First-principles data

| crystal | symmetry | functional | result |
|---|---|---|---|
| BaCa3Zn2 | P4mm | DFT (r2SCAN) | bulk modulus 23 GPa |
| LaYS3 | Cmcm | rev-vdW-DF2 | volume 24.2 Å³/atom |